DFT results

LAK on r2SCAN geometries run on amorphous Ga2O3, O atom (bonded to 3 Ga; 3.05 Å from the defect) at an O vacancy (charge 0; the missing O was bonded to 3 Ga; nearest metals Ga at 1.6 Å, Ga at 1.6 Å, Ga at 2.7 Å, Ga at 3.1 Å and Ga at 3.6 Å) (remark: such values missed their lab check; a learned potential made the glass) finished: quadrupole coupling C_Q of ¹⁷O = 5.85 MHz
r2SCAN ΔSCF on r2SCAN+rVV10 geometries run on α-cristobalite SiO2(101) with 4.9 Q³ silanols/nm², C atom (in C7H13N2Zr; bonded to 3 H and N; one of 2 alike) of the adsorbed product of the step O-Zr(C5H5)(NMe2)2* + NH3 → O-Zr(C5H5)(NH2)(NMe2)* + HNMe2 (earlier: ZrCp(NMe2)3 binds at O-H and loses NMe2 as HNMe2), coverage 0.61 per nm² (remark: not checked against measurements; the product may have lower forms) finished: core-level C 1s binding-energy shift (relative to C bonded to 3 H and N in gaseous ZrCp(NMe2)3) = 0.47 eV
r2SCAN run on Ag at the (11-24)[1-100] symmetric tilt grain boundary in hcp Ru, 1.55 solute atoms per nm² (remark: this method missed its lab check) finished: segregation energy from its most stable site in bulk Ru (negative if bound) (most stable site) = -1.25 eV
PBEsol run on isolated Al adatom at the A-type step (square microfacet) of Ag(111) (remark: the same calculation in r2SCAN+rVV10 missed its lab check on barriers; the adatom is metastable, as it's lower once it enters or rearranges the surface) finished: hopping barrier on the upper terrace = 0.062 eV, hopping barrier along the step's foot = 0.441 eV, barrier for descending the step by a hop, from its upper edge = 0.418 eV, Ehrlich-Schwoebel barrier by a hop (descent saddle less terrace saddle) = 0.359 eV, barrier for descending the step by exchange, from its upper edge = 0.016 eV, Ehrlich-Schwoebel barrier by exchange (descent saddle less terrace saddle) = -0.043 eV
optB86b-vdW on r2SCAN geometries run on TiAl3 [I4/mmm, No. 139], vacancy-assisted Bi migration, on Al's site, paired with a vacancy of Al (remark: not checked against measurements) finished: solute-vacancy binding energy (positive if they attract) = 0.47 eV
r2SCAN run on Mo3Si [Pm-3n], W migration by the interstitial mechanism finished: Bader charge of W (at the transition state) = 0.09 e, magnetic moment of W (at the transition state) = 0 μB, relaxation volume (at the transition state) = 27.6 Å³, shortest W-Mo distance (at the transition state) = 2.45 Å, shortest W-Si distance (at the transition state) = 2.65 Å
HSE06 on r2SCAN geometries run on amorphous In-Ga-O with In:Ga = 2:1, In atom (bonded to 4 O and 1 H; to 5 O without the defect; 1.97 Å from the defect) at interstitial H (charge -1; as H on metal; nearest metals In at 1.9 Å, In at 2.0 Å, In at 2.3 Å, Ga at 3.2 Å and In at 3.3 Å) (remark: such values missed their lab check, which had only other elements; a learned potential made the glass; usually not the lowest form at this charge) finished: quadrupole coupling C_Q of ¹¹⁵In = -230 MHz
B2GP-PLYP-D3(BJ)//ωB97X-D3(BJ) run on gaseous ZrCl3(hmds), name: (bis(trimethylsilyl)amido)trichlorozirconium (remark: not checked against measurements) finished: vertical ionization energy = 9.47 eV, adiabatic ionization energy = 8.85 eV, vertical electron affinity = 0.45 eV, adiabatic electron affinity = 1.20 eV, anion vertical detachment energy = 1.82 eV
r2SCAN run on amorphous In2O3, O atom (bonded to 4 In; to 3 In without the defect; 3.50 Å from the defect) at interstitial H (charge -1; as a hydroxyl; nearest metals In at 2.5 Å, In at 2.7 Å, In at 2.8 Å, In at 2.9 Å and In at 2.9 Å) (remark: such values missed their lab check; a learned potential made the glass; it may ionize in a larger cell; metals trap two of the electrons, and in HSE06 such forms are almost never as stable as charge +1; includes a lasting rearrangement of the glass) finished: quadrupole coupling C_Q of ¹⁷O = -3.05 MHz, field-gradient asymmetry η = 0.39
PBE0-D3(BJ)//ωB97X-D3(BJ) run on gaseous Ir(PH2)F5 (remark: spin-contaminated; a ground state's spin is unsure; a species has a lower, rearranged form; strong spin-orbit coupling is left out) finished: energy of the quartet relative to the doublet = 0.7 kJ/mol
LAK with a full core hole on r2SCAN geometries run on amorphous In-Ga-Zn oxide (In:Ga:Zn = 5:1:3), O atom (neighbours In at 2.05 Å (which has 5 O), Zn at 2.05 Å (4 O), Zn at 2.06 Å (4 O), In at 2.16 Å (5 O); 2.5 Å from the defect) at an O vacancy (charge +2; the missing O was bonded to 2 In and 2 Zn; nearest metals In at 2.3 Å, In at 2.5 Å, Zn at 2.5 Å, Zn at 2.7 Å and Zn at 2.8 Å) (remark: such values missed their lab check; a learned potential made the glass; includes a lasting rearrangement of the glass) finished: shift of the onset of the O K-edge absorption (relative to the same atom without the defect) = 0.41 eV, shift of the centroid of the O K-edge absorption (relative to the same atom without the defect) = -0.27 eV
HSE06 run on InGaZnO4 [P2/m], N on O's site next to N on O's site, Ga and Zn ordered in rows, charge +2, spin 1, on the O site with 2 Ga and 2 Zn at a mean 1.99 Å and the O site with 3 In and 1 Zn at a mean 2.12 Å, about C1 symmetry, nucleus: In with 5 O at 2.08 to 2.31 Å and 1 N at 2.22 Å, 2.22 Å from the atom with the most spin (remark: the ground state is unsure; the isotropic part lacks core polarization) finished: principal ¹¹⁵In hyperfine value (smallest in size) = 195 MHz, principal ¹¹⁵In hyperfine value (middle in size) = 198 MHz, principal ¹¹⁵In hyperfine value (largest in size) = 238 MHz
r2SCAN run on InP, Si-vacancy pair (Si_In–V_P), charge 0, Cs symmetry, local vibrational mode: the 3rd highest of 6 (remark: may lie within the host's longitudinal optical band) finished: share of the mode's kinetic energy (on a P 2.38 Å from the defect's Si) = 0.27, share of the mode's kinetic energy (on the defect's Si) = 0.21, share of the mode's kinetic energy (on a P 2.36 Å from the defect's Si, the higher in share of 2 such) = 0.14, share of the mode's kinetic energy (on a P 2.36 Å from the defect's Si, the lower in share of 2 such) = 0.13, angle of the motion from a ⟨110⟩ direction (for the defect's Si) = 14 degrees
HISS run on a regular As-As bond with added H near the interface of Al2O3 on As-terminated In0.5Ga0.5As(001), 1.2 Å into the In0.5Ga0.5As from interface 2, the lower As-terminated (001) face of In0.5Ga0.5As against Al2O3 (remark: one site in one model; a lower state of another sort isn't counted; the passivant doesn't stay bonded at the defect; not checked against measurements) finished: binding energy (positive if bound) relative to a free H atom (Fermi level at the VBM of In0.5Ga0.5As) = 3.20 eV, binding energy (positive if bound) relative to a free H atom (Fermi level at mid-gap of In0.5Ga0.5As) = 2.78 eV
r2SCAN run on amorphous In-Zn-O with In:Zn = 5:1, In atom (with a share of the trapped electrons; neighbours O at 2.14, 2.18, 2.26 and 2.28 Å; nearest metal In at 2.90 Å; 1.95 Å from the defect) at an O vacancy (charge 0; the missing O was bonded to 4 In; nearest metals In at 1.9 Å, In at 1.9 Å, In at 2.3 Å, In at 2.4 Å and In at 3.8 Å) (remark: not checked against measurements; a learned potential made the glass; it may ionize in a larger cell; with the core hole its sign may differ) finished: initial-state In 1s binding-energy shift (relative to its element's mean in the defect-free film) = 0.66 eV, initial-state In 1s binding-energy shift (relative to the same atom without the defect) = 0.14 eV
PBEsol run on cerium-doped ZrO2 in the polar Pca2_1 phase, Ce on 12.5% of cation sites, (001) film at +2% biaxial strain, one quasi-random Zr28Ce4O64 cell, uniform polarization reversal with the polar and spacer layers swapping roles (remark: the same calculation in r2SCAN+rVV10 missed its lab check; real films switch at far lower fields) finished: intrinsic coercive field from the path's steepest slope (forward) = 19.5 MV/cm, intrinsic coercive field from the path's steepest slope (backward) = 21.9 MV/cm
harmonic transition-state theory on rev-vdW-DF2 run on elementary step Al(C2H5)2(Cp)* -> Al(C2H5)(Cp)* + C2H5* on the Al/Sc-terminated Al3Sc(111) slab (remark: this method missed its lab check on barriers; an adsorbate's ring lies on the surface, and has nearly left its metal) finished: log10 of the forward rate constant in s⁻¹ (200 °C) = 8.2, log10 of the forward rate constant in s⁻¹ (300 °C) = 9.1, log10 of the forward rate constant in s⁻¹ (400 °C) = 9.7
RPBE on r2SCAN geometries run on ZrSi2 [Cmcm], W on Si's site, the lowest of the inequivalent sites (remark: not checked against measurements) finished: solution energy (against bulk W and bulk Si) = 2.29 eV
HSE06 on r2SCAN geometries run on amorphous Ga-Zn oxide (Ga:Zn = 1:1), Zn atom (bonded to 4 O; 2.22 Å from the defect) at interstitial H (charge -1; as a hydroxyl; nearest metals Zn at 2.2 Å, Zn at 2.3 Å, Zn at 2.4 Å, Zn at 2.5 Å and Zn at 2.8 Å) (remark: such values missed their lab check; a learned potential made the glass; metals trap two of the electrons; includes a lasting rearrangement of the glass; the sign means little, as η is near 1) finished: quadrupole coupling C_Q of ⁶⁷Zn = 17.8 MHz
r2SCAN on r2SCAN+rVV10 geometries run on bare m-ZrO2(-111) surface, intact adsorbed Zr(NEtMe)4, coverage 0.75 per nm² finished: shift of the vacuum level by the adsorbate (relative to the adsorbate-free surface) = -0.62 eV
optB88-vdW//rev-vdW-DF2 run on reaction Rh(acac)(cod)* → Rh(acac)* + cod* on Rh(211) precovered with 4.5 Si per nm², 1.78 nm² cell, acac: acetylacetonate, cod: 1,5-cyclooctadiene (remark: the same calculation in rev-vdW-DF2 missed its lab check on clean surfaces' barriers; DFT didn't follow the whole path) finished: activation barrier from the adsorbed reactant = 1.01 eV, energy of the transition state relative to the gas-phase reactant = -2.18 eV
HSE06 run on a Si dangling bond (backed by two C and one N) with added SH near the interface of nitrided SiO2 on 4H-SiC(11-20), 0.7 Å into the 4H-SiC from interface 1 (remark: one site in one model; the site was built around H, so may be tight; a lower structure may be missing; its depth differs with its charge; not checked against measurements) finished: passivation reaction energy (negative if exothermic) exchanging atoms with orthorhombic S8 and H2 molecules (Fermi level at mid-gap of 4H-SiC) = -1.87 eV, passivation reaction energy (negative if exothermic) from H2S, releasing 1/2 H2 (Fermi level at mid-gap of 4H-SiC) = -1.44 eV
PBEsol on rescaled r2SCAN geometries run on WC [P-6m2, No. 187], N bound to the C vacancy, N next to 6 W and 2 C, including the vacancy's formation, N taken from N2 gas, removed C referred to the pure element (remark: not checked against measurements) finished: solution energy (without zero-point energy) = -1.26 eV, solution energy (with zero-point energy from r2SCAN) = -1.23 eV
r2SCAN+rVV10 run on Mg_2/GaAs(110) (clean surface), lowest heaped or upright form finished: shortest Mg-Mg distance within the cluster = 3.05 Å, shortest distance to a surface Ga atom = 2.62 Å, net Bader charge on the cluster = 1.38 e, net Hirshfeld spin moment on the cluster = 0.0 μB, adhesion energy against the free cluster frozen in this shape (positive if bound) = 2.03 eV